Computed values

According to r2SCAN on HSE06 geometries, the complex formed by a Ga-site vacancy and a F-for-N substitution in wurtzite gallium nitride (charge +2, spin 3/2, about Cs symmetry, nucleus: Ga with 4 N at 1.93 to 1.95 Å, 1.94 Å from the atom with the most spin, mean of 2 alike) (remark: a state with opposed spins is lower; the ground state is unsure) has a nuclear quadrupole coupling constant (NQCC) of gallium-69 of 12.0 MHz and a spin density integrated over the atom's Voronoi cell of -0.006 electrons.

According to PBEsol on HSE06 geometries, an Au-for-Ga substitution in monoclinic InGaZnO4 (IGZO) (P2/m) (Ga and Zn ordered in rows, charge +1, spin 1/2, about Cs symmetry, nucleus: Ga with 5 O at 1.89 to 2.10 Å, 2.1 Å from the atom with the most spin) has a nuclear quadrupole coupling constant (NQCC) of gallium-69 of 20.2 MHz and a spin density integrated over the atom's Voronoi cell of -0.004 electrons.

At the PBEsol on HSE06 geometries level, an oxygen–gallium divacancy in monoclinic gallium(III) oxide (charge 0, spin 1/2, on the Ga site with 4 O at a mean 1.84 Å and the O site with 3 Ga at a mean 1.91 Å, about Cs symmetry, nucleus: Ga with 6 O at 1.91 to 2.14 Å, 1.98 Å from the atom with the most spin, mean of 2 alike) shows a nuclear quadrupole coupling constant (NQCC) of gallium-69 of 12.9 MHz and a spin density integrated over the atom's Voronoi cell of -0.006 electrons.